DFT results

[harmonic transition-state theory on r²SCAN+rVV10//rev-vdW-DF2] elementary step (CH₃)₂NNH₂* → N(CH₃)₂* + NH₂* on the Ru(0001) surface precovered by acetylacetonate (2.5 per nm²), 1.59 nm² cell, acac: acetylacetonate (remark: the same calculation in rev-vdW-DF2 missed its lab check on clean surfaces' barriers; may be too fast, as any rise to the separated fragments isn't counted): decadic logarithm of the forward rate coefficient in s⁻¹ at 200 °C = 8.5, decadic logarithm of the forward rate coefficient in s⁻¹ at 300 °C = 9.4, decadic logarithm of the forward rate coefficient in s⁻¹ at 400 °C = 10.0
[RPBE on rescaled PBEsol geometries] Co (space group Fm3̄m), atomic N_ads on the (111) face, unreconstructed vicinal (332) surface, close-packed B-type steps (triangular microfacet), terrace width 11.3 Å, one N atom per 7.3 Å of step length (remark: the same calculation in r2SCAN+rVV10 missed its lab check; the binding is too near zero to tell its sign): E_terrace − E_step (total energies at the most stable site of each kind, positive if the step is preferred) = 0.00 eV, step energy change Δβ per unit length (N moved from terrace to step) = 0.0 meV/Å, dilute-limit Boltzmann estimate of log10(best step site occupancy/best terrace site occupancy) at 25 °C = -0.1, dilute-limit Boltzmann estimate of log10(best step site occupancy/best terrace site occupancy) at 200 °C = 0.0, dilute-limit Boltzmann estimate of log10(best step site occupancy/best terrace site occupancy) at 400 °C = 0.0
[LAK on r²SCAN geometries] amorphous In-Zn oxide (In:Zn = 2:1), In atom (bonded to 5 O at 2.06 to 2.14 Å), defect-free, quenched sample 3 (remark: such values missed their lab check, which had only other elements; a learned potential made the glass): C_Q (e²qQ/h) of ¹¹⁵In = 169 MHz
[rev-vdW-DF2] α-cristobalite SiO₂(101) slab bearing 4.9 single silanols (≡Si-OH) per square nanometer of surface, band of the Si-O stretch of OH bonded to Si (mixed with the motion of the slab's own bonds; 3 modes per cell) at the reacting site after the step Mo(CO)6 → Mo(CO)5* + CO, 1.6 nm² supercell (remark: not checked against measurements; the product may have lower forms): IR intensity per cell with the field normal to the surface = 150 km/mol